First-principles data

LDA run on trigonal In₃GaSe₃S (space group #156) finished: elastic constant C13 = 14.25 GPa, elastic constant C33 = 35.75 GPa, elastic constant C44 = 11.13 GPa, Poisson's ratio (Hill average) = 0.263
LDA run on ScCdInO4 (space group R3m) finished: elastic constant C13 = 106.8 GPa, elastic constant C33 = 253.8 GPa, elastic constant C44 = 26.68 GPa, Poisson's ratio (Hill average) = 0.390, longitudinal speed of sound in a polycrystal = 5.905 km/s, transverse speed of sound in a polycrystal = 2.507 km/s
PBEsol run on trigonal TiSiC₂ (space group #156) finished: elastic constant C13 = 114.6 GPa, elastic constant C33 = 331.7 GPa, elastic constant C44 = 42.80 GPa, Poisson's ratio (Hill average) = 0.325, longitudinal speed of sound in a polycrystal = 9.004 km/s, transverse speed of sound in a polycrystal = 4.589 km/s
LDA run on In3P2Sb (space group P3m1) (remark: doubtful) finished: elastic constant C13 = 34.99 GPa, elastic constant C33 = 113.6 GPa, elastic constant C44 = 23.89 GPa